Computed values

PBEsol run on FeCoSi4 in R-3m finished: a = 3.780 Å, c = 18.49 Å, theoretical density = 4.945 g/cm³, average distance from each atom to its closest neighbor = 2.312 Å, shortest bond length from Si to its first coordination sphere = 2.312 Å, d_max from Si to its first coordination shell = 2.318 Å
PBE+U run on Gd3Pd5Ga in Imma finished: a = 7.326 Å, lattice constant b = 13.05 Å, c = 7.607 Å
PBE run on hexagonal Laves phase Mn2Co3Ge finished: a = 4.788 Å, c = 7.655 Å; vs observed: a = 4.803, c = 7.739 Å (λ1, MgZn2 type)
PBE run on orthorhombic CoNi3Si8 in Pmmm, no. 47 finished: a = 3.829 Å, lattice constant b = 5.401 Å, c = 7.655 Å, theoretical density = 4.822 g/cm³, average distance from each atom to its closest neighbor = 2.327 Å, shortest bond length from Si to its first coordination sphere = 2.315 Å